GeSnO4 (space group Cmmm) by TASK => theoretical smallest valence-to-conduction band gap at the same k-point 2.035 eV